Computed values

r²SCAN run on KYTi2O6 [No. 15] finished: energy separation ΔE to the next valence band = 0.06 eV
r²SCAN+rVV10 run on Cs2AgCl7 [No. 139] finished: energy separation ΔE to the next valence band = 0.00 eV
r²SCAN+rVV10 run on Rb2TmYSe4 [No. 10] finished: energy separation ΔE to the next valence band = 0.00 eV
r²SCAN+rVV10 run on Ba2HfSe4 [No. 11] finished: energy separation ΔE to the next valence band = 0.03 eV